Computed values

At the HSE06 on r2SCAN geometries level, an O atom (bonded to 2 In and 2 Zn; 2.66 Å from the defect) at interstitial H (charge +1; as a hydroxyl; nearest metals Ga at 2.5 Å, Zn at 2.5 Å, Zn at 2.5 Å, Zn at 2.6 Å and Ga at 3.0 Å) in amorphous InGaZnO4 (remark: such values missed their lab check; a learned potential made the glass; the sign means little, as η is near 1) shows a ¹⁷O quadrupole coupling constant (C_Q) of -3.38 MHz.